Simulation summary

| Crystal | Space group | Case | Theory | Remark | Result |
|---|---|---|---|---|---|
| GeSb₂Te₄ | - | nanosheet, uniaxial strain εyy = +1%, y in-plane and ⊥ shortest lattice vector | PET-OMAD-S (machine-learned potential) | - | strain energy per atom 0.361 meV per atom; uniaxial stress (tension positive) 0.538 N/m |
| WMo₃N₄ | P3̄m1 | -2.25% [0001] uniaxial strain | r²SCAN | doubtful | strain energy per atom 11.23 meV per atom |
| ScGaAl₂N₄ | Pm | biaxial ε∥ = -0.8%, (001) plane | PET-MAD-S 1.6 (machine-learned potential) | - | strain energy per atom 1.501 meV per atom; average of the two in-plane principal stresses (tension taken as positive) -2.600 GPa |
| NbC | F-43m | -0.75% uniaxial strain along [111] | PET-OMat-S (machine-learned potential) | - | strain energy per atom 0.334 meV per atom; axial stress under uniaxial loading (tensile positive) -1.121 GPa |